First-principles data

Calculations on Ru substituted at the Ni position in non-crystalline Ni50Ta50 (mean over sites) with r2SCAN (remark: not checked against measurements; a learned potential made the glass; only 2 sites gave a value) yield a substitution energy (against bulk Ru and bulk Ni) of 0.08 eV.
Calculations on Br in place of one N atom 4.3 Å below the TiN(100) surface with RPBE on rescaled rev-vdW-DF2 geometries (remark: the same calculation in rev-vdW-DF2 missed its lab check on pure metals) yield a substitution energy (Br taken from gaseous HBr minus ½ H2, N returned to gaseous NH3 minus 3/2 H2) of 6.35 eV.
With RPBE on rescaled rev-vdW-DF2 geometries, we obtain for In in place of one W atom 3.1 Å below the Si-terminated tetragonal WSi2(112) surface (remark: the same calculation in rev-vdW-DF2 missed its lab check on pure metals; metastable, as a structure with a displaced host atom lies lower) a substitution energy (In taken from gaseous InH3 minus 3/2 H2, W returned to solid W) of 1.89 eV and a segregation energy (from the like site 5.1 Å deep, negative if this site is favored) of -0.56 eV.
Calculations on Br_Rh in Rh(100) (site depth 3.7 Å) with rev-vdW-DF2 (remark: this method missed its lab check on pure metals) yield a substitution energy (Br taken from gaseous HBr minus ½ H2, Rh returned to solid Rh) of 3.01 eV.
Calculations on the NiSi(111) slab with one C atom substituted at the Si site 2.5 Å below its Ni/Si-terminated surface (axes b < a < c) with RPBE on rescaled rev-vdW-DF2 geometries (remark: the same calculation in rev-vdW-DF2 missed its lab check on pure metals; metastable, as a structure with a displaced host atom lies lower) yield a substitution energy (C taken from gaseous CH4 minus 2 H2, Si returned to solid Si) of 4.47 eV and a segregation energy (from the like site 4.9 Å deep, negative if this site is favored) of -0.17 eV.
With r²SCAN+rVV10 on rescaled rev-vdW-DF2 geometries, we obtain for Ni in place of one Nb atom 1.2 Å below the Si-terminated NbSi2(10-12) surface (remark: the same calculation in rev-vdW-DF2 missed its lab check on pure metals) a substitution energy (Ni taken from ferromagnetic solid Ni, Nb returned to solid Nb) of 1.12 eV and a segregation energy (from the like site 4.1 Å deep, negative if this site is favored) of -1.54 eV.
With r²SCAN+rVV10 on rescaled rev-vdW-DF2 geometries, we obtain for substitutional Ti at the Al site 2.2 Å below the Al/Ir-terminated IrAl(110) surface (remark: the same calculation in rev-vdW-DF2 missed its lab check on pure metals) a substitution energy (Ti taken from solid Ti, Al returned to solid Al) of -0.34 eV and a segregation energy (from the like site 4.4 Å deep, negative if this site is favored) of -0.33 eV.
With RPBE on rescaled rev-vdW-DF2 geometries, we obtain for As in place of one Mo atom 5.2 Å below the Mo(111) surface (remark: the same calculation in rev-vdW-DF2 missed its lab check on pure metals) a substitution energy (As taken from gaseous AsH3 minus 3/2 H2, Mo returned to solid Mo) of 0.38 eV.
Calculations on N in place of one Ru atom 4.2 Å below the Al/Ru-terminated RuAl(110) surface (N relaxes off the site) with rev-vdW-DF2 (remark: this method missed its lab check on pure metals) yield a substitution energy (N taken from gaseous NH3 minus 3/2 H2, Ru returned to solid Ru) of 2.60 eV.
With rev-vdW-DF2, we obtain for As_Si in TiSi2(111) (C54 phase, Si termination, depth 0.6 Å) (axes a < b < c) (remark: this method missed its lab check on pure metals; the clean surface is partly reconstructed) a substitution energy (As taken from gaseous AsH3 minus 3/2 H2, Si returned to solid Si) of -1.44 eV and a segregation energy (from the like site 4.4 Å deep, negative if this site is favored) of -0.71 eV.
Calculations on Sb in place of one W atom in the top plane of the W(100) surface with RPBE on rescaled rev-vdW-DF2 geometries (remark: the same calculation in rev-vdW-DF2 missed its lab check on pure metals) yield a substitution energy (Sb taken from gaseous SbH3 minus 3/2 H2, W returned to solid W) of -2.84 eV and a segregation energy (from the like site 4.6 Å deep, negative if this site is favored) of -4.43 eV.
Calculations on substitutional P at the Co site 3.8 Å below the Co/Si-terminated CoSi2(110) surface with RPBE on rescaled rev-vdW-DF2 geometries (remark: the same calculation in rev-vdW-DF2 missed its lab check on pure metals) yield a substitution energy (P taken from gaseous PH3 minus 3/2 H2, Co returned to ferromagnetic solid Co) of 1.73 eV.